DFT results

formula	system	method	remark	result
O2 interstitial in amorphous In-Zn oxide with a cation ratio of In:Zn = 1:5	at a site beside a void where it rests at charge 0 as a triplet O2 molecule, with O bonded to Zn at 2.33 Å, Zn at 2.38 Å, Zn at 2.41 Å, and O bonded to Zn at 2.23 Å, Zn at 2.45 Å, Fermi level at the conduction band minimum, against O2 gas	HSE06 (relaxed in HSE06)	a learned potential made the glass; not checked against measurements, and a related check on crystals missed; without dispersion; one site in one model	formation energy (charge -1) 1.22 eV; formation energy (charge -2) 1.01 eV
Ni(CO)3 adsorbate on the NiAl(110) slab with mixed Al–Ni termination and a pre-existing Al adlayer of 12.8 atoms/nm²	0.94 nm² cell	optB88-vdW//rev-vdW-DF2	the same calculation in rev-vdW-DF2 missed its lab check on clean surfaces; the surface itself rearranges	formation energy (against Ni(s), CH4(g), H2O(g) and H2(g)) 4.65 eV; change in adsorption energy from the clean surface (positive if weaker) 0.35 eV
SiH3 on F-precovered Ru(0001) (11.8 F/nm²)	1.02 nm² cell	optB88-vdW//rev-vdW-DF2	the same calculation in rev-vdW-DF2 missed its lab check on clean surfaces; an adsorbed state may be short-lived	formation energy (against SiH4(g) and H2(g)) -0.83 eV; change in adsorption energy from the clean surface (positive if weaker) 1.55 eV
single H trapped at an O vacancy in amorphous In–Sn–O with an In:Sn cation ratio of 1:1	mean over sites, Fermi level at the conduction band minimum, against ½O2 and ½H2	HISS	a learned potential made the glass; not checked against measurements	formation energy (charge +1) 3.28 eV
CHCHCHCHCHCH adsorbed on Ir(100)	-	rev-vdW-DF2	this method missed its lab check	formation energy (against CH4(g) and H2(g)) 3.52 eV
CC(O)CC(CF2)O on η2-CuAl(001) with mixed Al/Cu termination (cell axes ordered b < c < a)	-	r²SCAN+rVV10//rev-vdW-DF2	the same calculation in rev-vdW-DF2 missed its lab check	formation energy (against CH4(g), H2O(g), HF(g) and H2(g)) 9.25 eV
Rh(C2H4)2* on Rh(100)	-	rev-vdW-DF2	this method missed its lab check	formation energy (against Rh(s), CH4(g) and H2(g)) 2.59 eV
adsorbed SiI2CH2CHCH2 on Co/Si-terminated CoSi2(110)	-	rev-vdW-DF2	this method missed its lab check; some starts fell apart, so it may be short-lived	formation energy (against CH4(g), SiH4(g), HI(g) and H2(g)) -1.03 eV